Simulation summary

compound & system & theory & shortest bond from adsorbate C to surface Rh [Å] & longest C-H bond length within the adsorbate [Å] & C-C bond length within the adsorbate [Å] \\
\hline
C$_2$H$_5$ adsorbed on CH$_2$CHCH$_2$-precovered Rh(111) with 3.0 CH$_2$CHCH$_2$ per nm² & 1.01 nm² cell & rev-vdW-DF2 & 2.10 & 1.11 & 1.52 \\